DFT results

compound & space group & case & functional & remark & result \\
\hline
the reaction Al(C2H5)* → Al* + C2H5* on Al/Rh-terminated RhAl(110) & - & - & rev-vdW-DF2 & this method puts whole depositions too far uphill & reaction energy with each species adsorbed separately 0.88 eV \\
PbTaS$_2$ & P6$_3$/mmc & geometry optimized at the r²SCAN level & LAK + Boltzmann transport with a constant mean free path & not checked against measurements & orbital contribution to the transverse MR ratio (3-axis avg., B·λ = 100 T·nm) 1.0 %; orbital contribution to the transverse MR ratio (3-axis avg., B·λ = 1000 T·nm) 19 %; orbital contribution to the longitudinal magnetoresistance at Bλ = 100 T nm, averaged over x, y and z 0.49 %; orbital contribution to the longitudinal magnetoresistance at Bλ = 1000 T nm, averaged over x, y and z 5.6 % \\
a single Cu adatom at an A step (with a square microfacet) of Ni(111) & - & - & transition-state theory on RPBE & the same calculation in r2SCAN+rVV10 missed its lab check on barriers & step-edge diffusion hop rate per path along the lower side of the step at 25 °C 2.8e+07 s⁻¹; step-edge diffusion hop rate per path along the lower side of the step at 100 °C 3e+08 s⁻¹; step-edge diffusion hop rate per path along the lower side of the step at 250 °C 4.4e+09 s⁻¹; step-edge diffusion hop rate per path along the lower side of the step at 400 °C 2e+10 s⁻¹ \\
the reaction SiH3SiH2SiH2* → SiH2SiH2* + SiH3* on Si-terminated TaSi2(10-12) & - & - & rev-vdW-DF2 & not checked against measurements; an adsorbate has partly split & reaction energy with each species adsorbed separately -0.79 eV \\
alpha-quartz silicon dioxide & P3$_2$21 & vacancy–vacancy complex (VSi–VO), charge state +1, total spin 1/2, approximate point group C1 & PBEsol on HSE06 geometries & this charge is never the stable one & net spin magnetization summed over all O sites 1.00 electrons; net spin magnetization summed over all Si sites 0.00 electrons \\
wurtzite ZnO & P63mc & Ga on Zn's site next to a vacancy of Zn, charge +1, spin 1, about Cs symmetry, nucleus: Ga with 4 O at 1.81 to 1.90 Å, part of the defect, 4.77 Å from the atom with the most spin & r²SCAN on HSE06 geometries & - & e²qQ/h for ⁶⁹Ga -19.9 MHz; spin density integrated over the atom's Voronoi cell 0.000 electrons \\
H2O adsorbed on GaN(0001), with OH on three in four of the top Ga atoms and H2O on the rest & - & not dissociated, surface concentration 0.95E14 cm-2 & r²SCAN+rVV10 & the slab has an unscreened polarization field; the surface is metastable, as it has a lower form; a bond of the surface opens & net atoms-in-molecules (Bader) charge on the adsorbate 0.03 e; adsorption-induced vacuum level shift 0.29 eV \\
Σ5 (210)[001] symmetric tilt grain boundary in rock-salt TiC & - & - & RPBE & not checked against measurements & σ$_{GB}$ (grain boundary energy) 2.033 J m⁻² \\